{"compound": "rhombohedral Al₆AsN₅", "space_group": "R3", "method": "optB88-vdW", "remark": "doubtful: it includes the strain energy of another functional's geometry", "formation enthalpy [eV/atom]": -1.27}
{"compound": "Sc4PdAu2Ga", "space_group": "R-3m", "method": "r2SCAN meta-GGA", "formation enthalpy [eV/atom]": -0.84}
{"compound": "hexagonal CoRuW", "space_group": "P6₃/mmc", "method": "r2SCAN-L", "formation enthalpy [eV/atom]": 0.02}
{"compound": "RuCo2NiAl2", "space_group": "P3m1", "method": "r2SCAN meta-GGA", "remark": "doubtful", "formation enthalpy [eV/atom]": -0.31}
{"compound": "Sc2MnCuSn4", "space_group": "Amm2", "method": "DFT-LDA", "remark": "doubtful: it includes the strain energy of another functional's geometry", "formation enthalpy [eV/atom]": -0.27}
{"compound": "trigonal Ge₈PbSi₃", "space_group": "P3m1", "method": "MACE-MPA-0 (machine-learned potential)", "formation enthalpy [eV/atom]": 0.10}
{"compound": "trigonal Mo₂NbS₄Se₂", "space_group": "P3m1", "method": "MACE-MPA-0 (machine-learned potential)", "remark": "doubtful: it includes the strain energy of another functional's geometry", "formation enthalpy [eV/atom]": -0.82}
{"compound": "monoclinic GeO₄Ti", "space_group": "C2/m", "method": "SCAN", "remark": "doubtful: it includes the strain energy of another functional's geometry", "formation enthalpy [eV/atom]": -2.57}